First-principles data

Hg₂Mg₂S₃Te (No. 160)
functional: PET-MAD-S 1.6 (machine-learned potential)
lowest zone-centre optic mode frequency (negative when imaginary): 21.46 cm^-1

In₈As₇Sb (No. 146), uniaxial strain ε = -1.5% along [11-20]
functional: SevenNet-0 (machine-learned potential)
V/N: 27.6 Å3/atom

Pb₄H₆Cl₁₀Si₄ (No. 2)
functional: LDA
CBM effective mass: 1.11 m₀

Ni₂PdPtFe₄ (No. 65), 5 GPa
functional: r²SCAN+rVV10
V/N: 12.1 Å3/atom

Al₄Ga₂P₃Sb₃ (No. 115)
functional: HSE06
V/N: 24.5 Å3/atom

Ge₄SPoTe₂ (No. 42), +2.4% (001) biaxial strain
functional: PBEsol
V/N: 26.4 Å3/atom

Mg2Zn5Se2Te5 (R3m)
functional: PET-OMat-S (machine-learned potential)
V/N: 29.0 Å3/atom

Co₃CrS₄ (No. 215), +2% (001) biaxial strain
functional: HSE06
calculated energy band gap: 0.00 eV

C20H12N4NiS8 (P-1)
functional: HISS
largest single-site spin moment (m_max): 0.221 μ_B

Co2AgAl (P4/mmm)
functional: HSE06
remark: doubtful: it relaxed to a cell whose proportions differ from the given one's by over 8%
calculated energy band gap: 0.00 eV

SnPb₅S₃Te₃ (No. 156), uniaxial strain ε = +1.2% along [0001]
functional: B3LYP
calculated lowest direct bandgap: 1.250 eV

TeAsBr (No. 12)
functional: SCAN+rVV10
formation energy per atom: -0.33 eV atom⁻¹

Pd₆RhCr (No. 123)
functional: r2SCAN
remark: not the ground state; doubtful
lowest zone-centre optic mode frequency (negative when imaginary): 77.83 cm^-1

Sn₃GeTe₄ (No. 47)
functional: PBEsol
relative energy E_rel (reference: P2/c ordering): 2.904 meV atom⁻¹

GaPtLaN (No. 129), ε = +2.4% along [100], all other strain components zero
functional: MN12-L
average DOS within approximately ±0.2 eV of the Fermi level: 0.298 states/eV per atom

Cu₂CsP (No. 141), 1 GPa
functional: HSE06
calculated energy band gap: 1.67 eV